Computed values

| Crystal | Symmetry | Case | Method | Remark | Ionization potential [eV] |
|---|---|---|---|---|---|
| (10-1)-oriented Br1 I3 Pb3 S1 surface | P2₁/m | terminated by I (out of PbIBr), with PbBr (out of PbIBr) and Pb beneath, from the bulk band edges | r2SCAN+rVV10 | - | 6.20 |
| (0001)-oriented F6 Pd1 Zn1 surface | R-3 | terminated by a half-occupied layer of Zn, with 3 F beneath, from the bulk band edges | DFT (r2SCAN) | - | 10.18 |
| (100)-oriented Mg1 Mo2 O4 surface | Fd-3m | terminated by a half-occupied layer of Mo₂O₄, with Mg beneath, from the bulk band edges | hybrid DFT (HSE06) | - | 5.68 |
| Hf2NiRuSb2 | I-42d | (001) surface, ending in Hf2Sb2 over NiRu, from the bulk band edges | DFT (r2SCAN) | - | 3.81 |
| (001)-oriented C₁₂H₁₂Cl₄Cu₂N₆ surface | C2/c | H-terminated, with CH, H (out of CuH), C (out of C₂H), C, Cl, N, C, CH (out of C₂H), Cu (out of CuH), C and NH₂Cl beneath, from the bulk band edges | r2SCAN+rVV10 | - | 5.16 |
| (310)-oriented As1 Mn1 O8 Y2 surface | I-4m2 | O-terminated, with O, O, YAs and O beneath, from the bulk band edges | r2SCAN+U | - | 7.27 |
| (10-1)-oriented H3 Na1 O6 Se2 surface | P2₁/c | terminated by H (out of HO), with O, O (out of HO), O, NaHSe₂, O and HO beneath, from the bulk band edges | hybrid DFT (HSE06) | - | 8.04 |
| PrMoO4Br | P-1 | (010) surface, ending in O over Br, from the bulk band edges | DFT (r2SCAN) | 4f levels left out | 7.32 |
| (10-10)-oriented LaSiBO₅ stillwellite surface | P3₁ | terminated by O (out of LaSiO), with O, LaSi and O beneath, from the bulk band edges | DFT (r2SCAN) | - | 7.51 |
| (01-18)-oriented delafossite-type CuTaN₂ surface | - | N-terminated, with CuTa beneath, from the bulk band edges | hybrid DFT (HSE06) | - | 5.62 |
| (010)-oriented O9 Te2 V2 surface | Fdd2 | O-terminated, with O and V beneath, from the bulk band edges | hybrid DFT (HSE06) | - | 9.29 |
| (011)-oriented Ba1 S4 W1 surface | P2₁/c | S-terminated, with S, Ba, W and S beneath, from the bulk band edges | r2SCAN+rVV10 | - | 6.28 |